Within transition-state theory on rev-vdW-DF2//r2SCAN+rVV10, the reaction O-[C5H13O2Si]* + Ru(EtCp)2 → O-Ru(EtCp)* + [C5H13O2Si]EtCp (Ru(EtCp)2 = bis(ethylcyclopentadienyl)ruthenium) at a full inhibitor layer of trimethoxy(propyl)silane (bound by Si(nPr)(OMe)3 + H* → SiC5H13O2* + CH4O; 2.8 per nm²) on amorphous SiO2 with 4.1 OH per nm² (1.45 nm² cell, gas at 10 Pa) (remark: not checked against measurements; from a constrained structure, not a true saddle; one patch of a glass that a learned potential made; the slab has a lower form; with estimated vibrations) is found to have an activation energy of the reaction from the adsorbed state, from the local Arrhenius slope at 250 °C of 5.72 eV, a log10 of the rate constant from the adsorbed state in s⁻¹ at 250 °C of -44.0 and a decadic logarithm of the reaction probability per incident molecule at 250 °C of -57.7.

Within transition-state theory on optB88-vdW//r2SCAN+rVV10, the reaction [CO2]H* + RuO4 → [CO2]ORuO2(OH)* at a full inhibitor layer of HCOOH (bound by HCOOH + NH2* → CHO2* + NH3; 4.3 per nm²) on amorphous Si3N4 with 4.3 NH2 and 4.3 NH per nm² (1.16 nm² cell, gas at 10 Pa) (remark: not checked against measurements; its edge-sharing tetrahedra may be unusually reactive; one patch of a glass that a learned potential made; the slab has a lower form; with estimated vibrations) is found to have an activation energy of the reaction from the adsorbed state, from the local Arrhenius slope at 250 °C of 0.69 eV, a log10 of the rate constant from the adsorbed state in s⁻¹ at 250 °C of 4.4, a log10 k_r (reverse reaction, k_r in s⁻¹) at 250 °C of -7.3 and a decadic logarithm of the reaction probability per incident molecule at 250 °C of -6.3.

Within transition-state theory on rev-vdW-DF2//r2SCAN+rVV10, the reaction Hf(NMe2)4 → C8H23HfN4* + H* (by C-H scission; Hf(NMe2)4 = tetrakis(dimethylamido)hafnium) at a full inhibitor layer of isopropanol (bound by iPrOH → C3H7O* + ½ H2; 3.8 per nm²), less one molecule per cell, on clean (0001) surface of ruthenium (1.57 nm² slab cell, gas phase at 10 Pa) (remark: not checked against measurements; the inhibitors move aside, over an unknown barrier; with estimated vibrations) is found to have an activation energy of the reaction from the adsorbed state, from the local Arrhenius slope at 250 °C of 0.11 eV, a log10 of the rate constant from the adsorbed state in s⁻¹ at 250 °C of 12.0 and a decadic logarithm of the reaction probability per incident molecule at 250 °C of -7.8.

Within transition-state theory on r2SCAN+rVV10, the reaction [C5H13O2Si]* + Ru(tmm)(CO)3 → [C5H13O2Si]Ru(tmm)(CO)2* + CO (Ru(tmm)(CO)3 = tricarbonyl(trimethylenemethane)ruthenium) at a full inhibitor layer of trimethoxy(propyl)silane (bound by Si(nPr)(OMe)3 + H* → SiC5H13O2* + CH4O; 2.5 per nm²) on OH-terminated amorphous HfO₂ (6.7 OH nm⁻²) (1.19 nm² slab cell, gas phase at 10 Pa) (remark: not checked against measurements; one patch of a glass that a learned potential made; with estimated vibrations) is found to have an activation energy of the reaction from the adsorbed state, from the local Arrhenius slope at 250 °C of 1.84 eV, a log10(ν / s⁻¹) of the reaction out of the adsorbed state at 250 °C of 13.2, a log10 of the rate constant from the adsorbed state in s⁻¹ at 250 °C of -4.5, a log10 k_r (reverse reaction, k_r in s⁻¹) at 250 °C of 11.3 and a decadic logarithm of the reaction probability per incident molecule at 250 °C of -17.9.